Simulation summary

Calculations on In1 Pd5 Zr1 (P4/mmm, tetragonal) with rSCAN yield a calculated band gap of 0.00 eV.
Calculations on Cs4RbCuO2Se (P4/mmm) with r2SCAN meta-GGA yield a calculated band gap of 1.02 eV.